DFT results

- amorphous InGaZnO₄ surface at a coverage of 6.9 OH per nm², surface Zn atom (bonded to 4 O; 2.5 Å below the adsorbate-free surface's top heavy atom) beside reacted ClF3 (split into ClF2O (with O from the slab, on In) and F (on In)), coverage 0.86 per nm²: r2SCAN+rVV10 (remark: one small patch, and a learned potential made the glass; the surface is metastable, as it has a lower form; other products may be lower) distance from Zn to its nearest bonded O neighbour 1.86 Å, length of the longest zinc–oxygen bond 2.07 Å